atomic hydrogen adsorbed on ruthenium (10-15) with hydrogen preadsorbed at 8.9 atoms/nm², simulation cell of 1.69 nm² in the surface plane by rev-vdW-DF2 → smallest bond length between H of the adsorbate and Ru of the surface 1.90 Å